Compound, System, Method, Remark, Result
gaseous SOF4, name: thionyl tetrafluoride, binary-encounter-Bethe (BEB) theory on G0W0 levels//ωB97X-D3(BJ), not checked against measurements, total electron impact ionisation cross-section at 15 eV 0.0591 Å²; total electron impact ionisation cross-section at 20 eV 0.855 Å²; total electron impact ionisation cross-section at 30 eV 3.29 Å²; total electron impact ionisation cross-section at 50 eV 6.23 Å²; total electron impact ionisation cross-section at 70 eV 7.56 Å²; total electron impact ionisation cross-section at 100 eV 8.23 Å²
gaseous FNO2, name: nitryl fluoride, binary-encounter-Bethe (BEB) theory on G0W0 levels//ωB97X-D3(BJ), not checked against measurements, total electron impact ionisation cross-section at 15 eV 0.0990 Å²; total electron impact ionisation cross-section at 20 eV 0.784 Å²; total electron impact ionisation cross-section at 30 eV 2.41 Å²; total electron impact ionisation cross-section at 50 eV 4.28 Å²; total electron impact ionisation cross-section at 70 eV 5.09 Å²; total electron impact ionisation cross-section at 100 eV 5.46 Å²
gaseous BOCl, name: chlorooxoboron, binary-encounter-Bethe (BEB) theory on G0W0 levels//ωB97X-D3(BJ), not checked against measurements, total electron impact ionisation cross-section at 15 eV 0.258 Å²; total electron impact ionisation cross-section at 20 eV 1.56 Å²; total electron impact ionisation cross-section at 30 eV 3.56 Å²; total electron impact ionisation cross-section at 50 eV 5.41 Å²; total electron impact ionisation cross-section at 70 eV 5.92 Å²; total electron impact ionisation cross-section at 100 eV 5.90 Å²
gaseous SnF3Cl, name: chlorotrifluorotin, binary-encounter-Bethe (BEB) theory on G0W0 levels//ωB97X-D3(BJ), not checked against measurements, total electron impact ionisation cross-section at 15 eV 0.210 Å²; total electron impact ionisation cross-section at 20 eV 1.90 Å²; total electron impact ionisation cross-section at 30 eV 4.93 Å²; total electron impact ionisation cross-section at 50 eV 7.91 Å²; total electron impact ionisation cross-section at 70 eV 8.96 Å²; total electron impact ionisation cross-section at 100 eV 9.23 Å²
gaseous NiF3, name: nickel trifluoride, binary-encounter-Bethe (BEB) theory on Hartree-Fock orbitals with an ωB97M-V threshold, not checked against measurements; its ionization threshold is unsure, total electron impact ionisation cross-section at 15 eV 0.0405 Å²; total electron impact ionisation cross-section at 20 eV 0.487 Å²
gaseous C2F5Cl, name: chloropentafluoroethane, binary-encounter-Bethe (BEB) theory on G0W0 levels//ωB97X-D3(BJ), not checked against measurements, total electron impact ionisation cross-section at 15 eV 0.291 Å²; total electron impact ionisation cross-section at 20 eV 1.70 Å²; total electron impact ionisation cross-section at 30 eV 5.16 Å²; total electron impact ionisation cross-section at 50 eV 9.12 Å²; total electron impact ionisation cross-section at 70 eV 10.7 Å²; total electron impact ionisation cross-section at 100 eV 11.4 Å²
gaseous SeO2(OH)2, name: dihydroxodioxoselenium, binary-encounter-Bethe (BEB) theory on G0W0 levels//ωB97X-D3(BJ), not checked against measurements, total electron impact ionisation cross-section at 15 eV 0.533 Å²; total electron impact ionisation cross-section at 20 eV 2.24 Å²; total electron impact ionisation cross-section at 30 eV 5.27 Å²; total electron impact ionisation cross-section at 50 eV 8.37 Å²; total electron impact ionisation cross-section at 70 eV 9.47 Å²; total electron impact ionisation cross-section at 100 eV 9.76 Å²